{"formula": "tetragonal W5Si3", "sg": "P4/nmm", "xc": "r2SCAN, from the Fermi surface", "direction-averaged plasma frequency [eV]": 2.77}
{"formula": "hexagonal LaNi2Al3", "sg": "P6/mmm", "xc": "r2SCAN, from the Fermi surface", "direction-averaged plasma frequency [eV]": 4.85}
{"formula": "W2Co3Si", "sg": "P63/mmc", "xc": "r2SCAN, from the Fermi surface", "direction-averaged plasma frequency [eV]": 2.90}
{"formula": "Ta2MnAl3", "sg": "P63/mmc", "xc": "r2SCAN, from the Fermi surface", "direction-averaged plasma frequency [eV]": 2.23}
{"formula": "L12 ScIr3", "sg": "Pm-3m", "xc": "r2SCAN, from the Fermi surface", "direction-averaged plasma frequency [eV]": 6.22}
{"formula": "gamma-Ni31Si12", "xc": "r2SCAN, from the Fermi surface", "direction-averaged plasma frequency [eV]": 1.89}
{"formula": "tetragonal MnFeCo2", "sg": "P4/mmm", "xc": "r2SCAN, from the Fermi surface", "direction-averaged plasma frequency [eV]": 4.48}
{"formula": "monoclinic U4Zr5C9", "sg": "C2/m", "xc": "r2SCAN, from the Fermi surface", "direction-averaged plasma frequency [eV]": 2.13}
{"formula": "cubic Co2AlSi3", "sg": "Pn-3m", "xc": "r2SCAN, from the Fermi surface", "direction-averaged plasma frequency [eV]": 4.19}
{"formula": "tetragonal LaNi2Si2", "sg": "I4/mmm", "xc": "r2SCAN, from the Fermi surface", "direction-averaged plasma frequency [eV]": 4.61}
{"formula": "orthorhombic VRu6Ir2", "sg": "Cmcm", "xc": "r2SCAN, from the Fermi surface", "direction-averaged plasma frequency [eV]": 4.10}
{"formula": "tetragonal Hf2Ni", "sg": "I4/mcm", "xc": "r2SCAN, from the Fermi surface", "direction-averaged plasma frequency [eV]": 2.02}
{"formula": "orthorhombic ThNi", "sg": "Cmcm", "xc": "r2SCAN, from the Fermi surface", "direction-averaged plasma frequency [eV]": 4.19}
{"formula": "MnAl", "sg": "Pmma", "xc": "r2SCAN, from the Fermi surface", "direction-averaged plasma frequency [eV]": 2.90}
{"formula": "rhombohedral Fe6Al7", "sg": "R-3m", "xc": "r2SCAN, from the Fermi surface", "direction-averaged plasma frequency [eV]": 0.97}
{"formula": "cubic CoNiAl2", "sg": "Fm-3m", "xc": "r2SCAN, from the Fermi surface", "direction-averaged plasma frequency [eV]": 6.22}